Calculated properties

Within r²SCAN, ScTiP2 (R-3m) (20 GPa) (remark: without LO-TO splitting) is found to have a highest phonon wavenumber at q = 0 (without LO–TO splitting) of 449 1/cm.
Within PBEsol, SnPtTe4 (Imma) is found to have a wavenumber of the lowest-lying optical phonon at the Brillouin zone centre (negative if imaginary) of 24.96 1/cm.
Within HSE06, ordered ZnS0.5Se0.25Te0.25 (P-4m2) (remark: doubtful) is found to have a direction-averaged hole mass m_h (harmonic mean) of 0.472 m₀.
Mg9InSi2 (P4/mmm) was studied in PBEsol, where its wavenumber of the lowest-lying optical phonon at the Brillouin zone centre (negative if imaginary) equals 68.07 1/cm.
Within HSE06+D3(BJ), As2SSe2 (R-3m) ((0001) plane strained biaxially by -2.25%) is found to have a theoretical band-gap energy of 0.92 eV. Experimentally, unstrained As2SSe2 (amorphous) has an optical gap of 1.94 eV.
Within r2SCAN+SOC, ScZrP2 (P4/mmm) is found to have a theoretical band-gap energy of 0.00 eV.
Within r²SCAN, ordered Mg0.5Cd0.5Te0.75S0.25 (Cm) is found to have a mean S–neighbor distance (4 nearest neighbors) of 2.543 Å and a mean Te–neighbor distance (4 nearest neighbors) of 2.806 Å.
Within HSE06, OsGa3 (P4_2/mnm) is found to have a theoretical direct band gap of 1.501 eV.